Computed values

compound  case  theory  bilayer binding energy [J/m2]
SnS2  sheet, two layers, turned 180°, S over S  SevenNet-0+D3(BJ) (machine-learned potential)  0.156
ordered GaTe$_{0.5}$Se$_{0.5}$  nanosheet, 2L, parallel, top-layer Te over bottom-layer Ga  r²SCAN+D3(BJ)  0.247
magnesium chloride  nanosheet, 2L, parallel, top-layer Cl over bottom-layer Mg  PBE+D4  0.148
InSe  sheet, two layers, turned 180°, Se over a hollow  MACE-MPA-0+D3(BJ) (machine-learned potential)  0.282
GeSe  sheet, two layers, parallel, Ge over Ge  rev-vdW-DF2  0.239
Bi$_2$SeTe$_2$  nanosheet, parallel bilayer, Te-on-Te stacking  PBE+D3(BJ)  0.234
molybdenum diselenide  nanosheet, parallel bilayer, Se-on-Se stacking  PBE+D2  0.223
zirconium disulfide  nanosheet, bilayer, one layer rotated by 180°, S over deeper-lying S  SevenNet-0+D3(BJ) (machine-learned potential)  0.394
gallium selenide  nanosheet, two monolayers stacked with a 180° twist, selenium above selenium  PET-OMat-S+D3(BJ) (machine-learned potential)  0.187
PtSSe  nanosheet, double layer, interlayer rotation 180°, Se at the S top site  r²SCAN+rVV10  0.171
PbI2  sheet, two layers, turned 180°, I over a deeper I  PBE+D3(BJ)  0.190
BiScSe$_2$Te  nanosheet, 0°-stacked bilayer with Te directly above non-interfacial Se  PBE+D3(BJ)  0.408
MoTe2  sheet, two layers, turned 180°, Te over Mo  DFT-LDA  0.254
germanium carbide  nanosheet, two monolayers stacked with a 180° twist, carbon above carbon  rev-vdW-DF2  0.185
platinum dioxide  nanosheet, two monolayers stacked with a 180° twist, oxygen above oxygen  DFT-LDA  0.053
ordered In$_{0.5}$Ga$_{0.5}$Se  nanosheet, double layer, interlayer rotation 180°, Se at the Ga top site  PBE+D3(BJ)  0.293